Calculated properties

Q: What does PET-OMat-S (machine-learned potential) give for the MnS2 (001) surface (Fd-3m, no. 227) (slab thickness = 9.3 Å)?
A: The surface energy is 0.47 J/m².

Task: estimate the LDA result for the LiZnSb (11-20) surface (P63mc, no. 186) (slab thickness = 6.5 Å).
Answer: surface energy 0.61 J/m²

Q: What does PET-OMat-S+D3(BJ) (machine-learned potential) give for the GaAlAs2 (11-20) surface (P3m1, no. 156) (slab thickness = 10.0 Å)?
A: The surface energy is 0.82 J/m².

Q: What does LDA give for the LaNiBN (100) surface (P4/nmm, no. 129) (slab thickness = 7.4 Å)?
A: The surface energy is 1.88 J/m².

Task: estimate the PBEsol result for the (010) surface of InGaAlP3 (Cm) (5.9 Å film).
Answer: surface energy 0.88 J/m²

Q: What does PBE+D3(BJ) give for the (11-20) surface of MgZnO2 (P3m1) (9.8 Å film) (remark: doubtful: it includes the strain energy of another functional's geometry)?
A: The surface energy is 1.47 J/m².

Task: estimate the PBE result for the (100) surface of HfTiCu2Ge2 (I4mm) (7.4 Å film) (remark: doubtful: it includes the strain energy of another functional's geometry).
Answer: surface energy 1.93 J/m²

Q: What does PBE give for the (11-20) surface of CdAl2HfO6 (P-3m1) (6.8 Å film)?
A: The surface energy is 0.70 J/m².

Q: What does PBE give for the WC-type NbN (11-20) surface (P-6m2, no. 187) (slab thickness = 5.9 Å) (remark: doubtful: it includes the strain energy of another functional's geometry)?
A: The surface energy is 2.84 J/m².

Task: estimate the PBE result for the (010) surface of TiTaSi4 (Amm2) (5.3 Å film) (remark: doubtful: it includes the strain energy of another functional's geometry).
Answer: surface energy 1.93 J/m²

Task: estimate the r2SCAN result for the GaSnTe2 (110) surface (P4/mmm, no. 123) (slab thickness = 9.1 Å).
Answer: surface energy 0.19 J/m²

Task: estimate the PBE result for the Ru2PAs (010) surface (Pmc21, no. 26) (slab thickness = 19.5 Å).
Answer: surface energy 1.87 J/m²